Calculated properties

## InAlN2 (P1), Zr on Al's site
a hydrogen-like model (on r2SCAN+rVV10's band mass) results
remark: a hydrogen-like estimate
Zr donor level below the conduction band minimum: 0.03 eV
depth of the deepest CTL from the closest band edge: 0.03 eV